DFT results

| Formula | Space group | Theory | Direct absorption edge (α = 1 μm⁻¹) [eV] | Calculated absorption onset relative to the band gap [eV] | Direct absorption edge (α = 10 μm⁻¹) [eV] | Linear absorption coefficient (direct transitions, 589 nm) [per μm] | Photovoltaic efficiency limit of a 0.5 μm film from direct optical transitions [%] |
|---|---|---|---|---|---|---|---|
| TaSeO<sub>5</sub> | P1 | r2SCAN shifted to the HSE06 gap | 4.93 | 0.19 | 5.44 | 0.00 | 0.0 |
| LiAgSn<sub>2</sub>Cl<sub>6</sub> | R3 | r2SCAN+rVV10 shifted to the HSE06 gap | 4.46 | 0.13 | 4.55 | 0.00 | 0.0 |
| C<sub>9</sub>H<sub>7</sub>NO<sub>2</sub> | P2<sub>1</sub> | r2SCAN+rVV10 shifted to the HSE06 gap | 3.67 | 0.00 | 4.31 | 0.00 | 0.6 |
| Rb3IO5 | Cmcm | r2SCAN shifted to the HSE06 gap | 4.74 | 0.84 | 5.49 | 0.00 | 0.0 |
| RbNaAt2 | R-3m | r2SCAN+rVV10 shifted to the HSE06 gap | 3.63 | 0.02 | 4.55 | 0.00 | 0.7 |
| Li<sub>2</sub>MgCoCl<sub>6</sub> | R3 | r2SCAN+U shifted to the HSE06 gap | 4.52 | 0.11 | 5.44 | 0.00 | 0.0 |
| Bi<sub>14</sub>WO<sub>24</sub> | P1 | r2SCAN shifted to the HSE06 gap with spin–orbit coupling | 3.62 | 0.14 | 3.90 | 0.00 | 0.9 |
| BaLaBiO<sub>4</sub> | Imma | r2SCAN shifted to the HSE06 gap | 3.82 | 0.82 | 4.32 | 0.00 | 0.5 |